Computed values

When the C_O–v_O pair in corundum (Al2O3) (total magnetic moment 1 μB for q = -1 and 0 μB for q = -2, metastable configuration at q = -2) is calculated with HSE06, the trap level Et − Ev (-1/-2) is 5.42 eV and the trap depth Ec − Et (-1/-2) is 2.69 eV.
When the point defect N_S in cubic S3SeZn4 [P-43m] (ordered alloy) is calculated with r2SCAN with HSE06 band edges (remark: not converged with the cell's size; may be too deep; the host's gap may be too narrow; this method missed its lab check), the trap level Et − Ev (0/-1) is 0.29 eV and the trap depth Ec − Et (0/-1) is 2.74 eV.
When the N_O–N_O pair in m-HfO2 (at O sites with 3 Hf neighbors (average 2.08 Å) and 3 Hf neighbors (average 2.08 Å), spin moment 2 μB in the +2 charge state and 1 μB in the +1 charge state) is calculated with r²SCAN (remark: the spin is unsure; this method missed its lab check), the trap level Et − Ev (+2/+1) is 1.79 eV and the trap depth Ec − Et (+2/+1) is 2.79 eV.
When the point defect Au_i in B1 PbS is calculated with DD-RSH-CAM + a hydrogenic model with r2SCAN's band mass (remark: a lower state may be missing; spin-orbit coupling matters here, and is left out; less sure for a partly filled d or f shell; this method missed its lab check), the trap level Et − Ev (+1/0) is 0.59 eV and the trap depth Ec − Et (+1/0) is 0.00 eV.
We ran HSE06 on the B_Si–Sc_Si pair in 4H-CSi [P63mc] (lowest-energy configuration for each charge state) (remark: its two charges lie on unlike sites or axes; not checked against measurements) and found that its trap level Et − Ev (0/-1) is 0.86 eV, its pressure coefficient of the energy separation from the VBM up to the (0/-1) level is 17 meV/GPa and its pressure coefficient of the depth of the (0/-1) charge transition level below the conduction band edge is -15 meV/GPa.
When the point defect Re_C in orthorhombic CN4Si2 [Aea2] is calculated with G0W0@r2SCAN + r2SCAN relaxation energies (remark: spin-orbit coupling matters here, and is left out; less sure for a partly filled d or f shell; an unsure finite-size correction; the carriers may be the host's own; a charge may not be stable; the host's gap may be too narrow; not converged with the cell's size; not checked against measurements), the trap level Et − Ev (+3/+2) is 0.86 eV and the trap level Et − Ev (-2/-3) is 5.47 eV.
When the Au_Si–Li_i pair in Si (lowest-energy configuration for each charge state) is calculated with HSE06 (remark: the spin is unsure), the trap level Et − Ev (+1/0) is 0.26 eV, the pressure coefficient of the energy separation from the VBM up to the (+1/0) level is -6 meV/GPa and the pressure coefficient of the depth of the (+1/0) charge transition level below the conduction band edge is -12 meV/GPa.
We ran HSE06 on the point defect Ta_Al in AlN (net spin moment: 2 μB for charge 0, 3 μB for charge -1) and found that its trap level Et − Ev (0/-1) is 5.22 eV and its trap depth Ec − Et (0/-1) is 0.37 eV.
When the B_Si–C_N pair in beta-N4Si3 (at the N site with 3 Si neighbors (average distance 1.73 Å), spin moment 0 μB in the 0 charge state and 1 μB in the -1 charge state) is calculated with HISS (remark: this method missed its lab check), the trap level Et − Ev (0/-1) is 1.97 eV and the trap depth Ec − Et (0/-1) is 4.65 eV.
We ran r2SCAN+rVV10 on an adatom of H on free-standing monolayer WSi2N4 (remark: one charge is never the lowest in HSE06 (negative U); such values missed their lab check) and found that its trap level Et − Ev (+1/0) is 0.97 eV, its trap depth Ec − Et (+1/0) is 1.28 eV, its defect level ε(+1/0) with respect to the vacuum level is -4.25 eV, its trap level Et − Ev (0/-1) is 0.62 eV, its trap depth Ec − Et (0/-1) is 1.63 eV and its defect level ε(0/-1) with respect to the vacuum level is -4.60 eV.
We ran HSE06 on Cu on Si's site in Si2N2O [Cmc21] (net spin 4 μB at charge +1 and 3 μB at charge 0) and found that its trap level Et − Ev (+1/0) is 0.53 eV and its trap depth Ec − Et (+1/0) is 6.07 eV.
When one additional In atom in an amorphous SiOₓ network with x = 1.75 (cell average, taking the minimum-energy configuration from each cell) is calculated with PBEsol on r2SCAN geometries (remark: not checked against measurements; the glass is a bond-switching model), the trap level Et − Ev (+1/0) is 2.98 eV.
When N on O's site in HfZrO4 [Pc] (on the O site with 2 Hf + 1 Zr neighbours at a mean 2.11 Å, net spin 1 μB at charge 0 and 0 μB at charge -1, in a metastable form at charge -1) is calculated with DD-r2SCAN (remark: one charge is never the lowest (negative U)), the trap level Et − Ev (0/-1) is 2.73 eV and the trap depth Ec − Et (0/-1) is 3.60 eV.
When the point defect Ce_Sr in cubic O3SrTi is calculated with DD-RSH-CAM (remark: less sure for a partly filled d or f shell; not checked against measurements), the trap level Et − Ev (+2/+1) is 1.84 eV and the trap depth Ec − Et (+2/+1) is 2.42 eV.
We ran DD-RSH-CAM on Cr on Ga's site in GaAl3P4 [P-43m] (an ordered alloy) (remark: less sure for a partly filled d or f shell; this method missed its lab check) and found that its trap level Et − Ev (+1/0) is 0.20 eV, its trap depth Ec − Et (+1/0) is 2.26 eV, its trap level Et − Ev (0/-1) is 1.07 eV and its trap depth Ec − Et (0/-1) is 1.39 eV.
When the point defect Br_F in orthorhombic F3Y [Pnma] (Wyckoff 4c, local environment 3 × Y and 8 × F, avg. neighbor distance 2.63 Å) is calculated with r2SCAN with HSE06 band edges (remark: the carriers may be the host's own; a charge may not be stable; the host's gap may be too narrow; the carriers probably lie mostly on the host's atoms), the trap level Et − Ev (0/-3) is 9.43 eV, the trap depth Ec − Et (0/-3) is 0.83 eV, the trap level Et − Ev (-3/-4) is 9.76 eV and the trap depth Ec − Et (-3/-4) is 0.50 eV.
When Na on Si's site in ZrSiO4 [I41/amd] is calculated with G0W0@r2SCAN + r2SCAN relaxation energies (remark: the host's gap may be too narrow; the carriers probably lie mostly on the host's atoms; not converged with the cell's size; not checked against measurements), the trap level Et − Ev (+2/+1) is 1.11 eV and the trap level Et − Ev (+1/0) is 2.21 eV.
When Mn on Al's site in zinc-blende AlP [F-43m] is calculated with DD-RSH-CAM (remark: less sure for a partly filled d or f shell; this method missed its lab check), the trap level Et − Ev (+1/0) is 0.23 eV, the trap depth Ec − Et (+1/0) is 2.26 eV, the trap level Et − Ev (0/-1) is 0.68 eV and the trap depth Ec − Et (0/-1) is 1.81 eV.
When the point defect Y_Ge in quartz-type GeO2 (net spin moment: 1 μB for charge 0, 0 μB for charge -1) is calculated with HSE06 (remark: the same atoms are lower as another defect), the trap level Et − Ev (0/-1) is 1.78 eV and the trap depth Ec − Et (0/-1) is 3.80 eV.
When Ce on Ga's site in zinc-blende GaP [F-43m] is calculated with G0W0@r2SCAN + r2SCAN relaxation energies (remark: less sure for a partly filled d or f shell; a doubtful quasiparticle; not converged with the cell's size; not checked against measurements), the trap level Et − Ev (+1/0) is 0.64 eV.
We ran DD-r2SCAN on the point defect Ga_In in bixbyite In2O3 [Ia-3] (lowest-energy configuration for each charge state) (remark: not checked against measurements) and found that its trap level Et − Ev (+1/0) is 0.71 eV, its pressure coefficient of the energy separation from the VBM up to the (+1/0) level is -15 meV/GPa and its pressure coefficient of the depth of the (+1/0) charge transition level below the conduction band edge is 50 meV/GPa.
When the point defect Se_O in rhombohedral FOY [R-3m] is calculated with DD-RSH-CAM (remark: a charge may not be stable; the carriers may be the host's own; the host's gap may be too wide), the trap level Et − Ev (0/-1) is 7.22 eV, the trap depth Ec − Et (0/-1) is 1.31 eV, the trap level Et − Ev (-1/-2) is 7.44 eV, the trap depth Ec − Et (-1/-2) is 1.09 eV, the trap level Et − Ev (-2/-3) is 7.68 eV and the trap depth Ec − Et (-2/-3) is 0.84 eV.
When the point defect Cl_O in baddeleyite (O2Zr) (at the O site with 3 Zr neighbors (average distance 2.09 Å), spin moment 1 μB in the 0 charge state and 0 μB in the -1 charge state) is calculated with HISS (remark: this method missed its lab check), the trap level Et − Ev (0/-1) is 5.97 eV and the trap depth Ec − Et (0/-1) is 0.17 eV.
We ran r2SCAN+rVV10 with spin–orbit coupling on Si on Se's site in free-standing monolayer 1T-ZrSe2 (remark: depends on the cell's size; a carrier spreads over the cell; such values missed their lab check) and found that its trap level Et − Ev (0/-2) is 0.66 eV, its trap depth Ec − Et (0/-2) is 0.03 eV and its defect level ε(0/-2) with respect to the vacuum level is -5.17 eV.
When the point defect Sc_Sn in cassiterite (O2Sn) is calculated with DD-RSH-CAM (remark: less sure for a partly filled d or f shell; the carriers may be the host's own; a charge may not be stable; the host's gap may be too wide; this method missed its lab check), the trap level Et − Ev (+1/0) is 1.53 eV and the trap depth Ec − Et (+1/0) is 2.61 eV.
We ran DD-r2SCAN on the point defect Re_In in InP (lowest-energy configuration for each charge state) and found that its trap level Et − Ev (+2/+1) is 0.27 eV, its pressure coefficient of the energy separation from the VBM up to the (+2/+1) level is -30 meV/GPa and its pressure coefficient of the depth of the (+2/+1) charge transition level below the conduction band edge is 118 meV/GPa.
We ran DD-RSH-CAM on the point defect Bi_Ba in rhombohedral BaO3Ti (remark: spin-orbit coupling matters here, and is left out) and found that its trap level Et − Ev (+1/0) is 3.69 eV and its trap depth Ec − Et (+1/0) is 1.50 eV.
We ran G0W0@r2SCAN + r2SCAN+rVV10 relaxation energies on the point defect P_i in tetragonal Al2AsSb [P-4m2] (ordered alloy) (remark: a lower state may be missing; spin-orbit coupling matters here, and is left out; not converged with the cell's size; not checked against measurements) and found that its trap level Et − Ev (+1/0) is 0.55 eV and its trap level Et − Ev (0/-1) is 0.87 eV.
When the point defect Tc_Ti in rutile (O2Ti) (net spin moment: 3 μB for charge 0, 2 μB for charge -1) is calculated with r²SCAN (remark: one charge would lose its carrier to a band; depends on the cell's size; this method missed its lab check), the trap level Et − Ev (0/-1) is 2.22 eV and the trap depth Ec − Et (0/-1) is 0.00 eV.
We ran DD-r2SCAN on the Li_Ga–Ti_Ga pair in β-Ga2O3 (lowest-energy configuration for each charge state) (remark: not checked against measurements) and found that its trap level Et − Ev (+1/0) is 1.76 eV, its pressure coefficient of the energy separation from the VBM up to the (+1/0) level is -12 meV/GPa and its pressure coefficient of the depth of the (+1/0) charge transition level below the conduction band edge is 56 meV/GPa.
We ran HSE06 on the point defect Ru_Si in zircon-type HfO4Si (remark: less sure for a partly filled d or f shell; the host's gap may be too narrow) and found that its trap level Et − Ev (-3/-4) is 6.25 eV and its trap depth Ec − Et (-3/-4) is 1.00 eV.
We ran PBEsol on r2SCAN geometries on an extra Rh atom in amorphous Si4O5N2 (mean over cells' lowest sites) (remark: not checked against measurements; a learned potential made the glass; this method may prefer other sites) and found that its trap level Et − Ev (+1/0) is 1.31 eV.